Simulation summary

crystal  case  theory  remark  solution energy, taking up monoclinic TaON and giving off monoclinic ZrO2 [eV per Ta]  Δ(E_vac,near − E_vac,far) on doping (faces near to and far from the dopants) [eV]
slab model of the monoclinic ZrO2 (001) surface (P21/c, free-standing, 6 cation layers)  2×1 cell, bare, doped with 1 Ta for Zr and 1 N for O per 54 Å² cell, dopants in the outermost cation layer  PBEsol on r2SCAN+rVV10 geometries  not checked against measurements  -0.064  -0.24